DFT results

Compound  Space group  Theory  Enthalpy of formation [eV/atom]  lab value
double perovskite MoLa₂LiO₆  -  r2SCAN+U  -3.03  -
Ru₃V  P6₃/mmc  r2SCAN  -0.12  -
Ga₃Sr₃N₅  P-1  r2SCAN  -0.76  -
AlSr₂BaO₄F  I4/mcm  r2SCAN  -3.36  -
SnAlAgS₄  I-4  r2SCAN  -0.70  -
Al₂MgO₄  Cmcm  r2SCAN  -3.16  Al2MgO4 (spinel, Fd-3m): formation enthalpy = -2299.3 kJ/mol (298 K)
stannite HgCu₂GeTe₄  I-42m  r2SCAN+rVV10  -0.12  -
perovskite VYO₃  Pnma  r2SCAN+U+rVV10  -3.30  -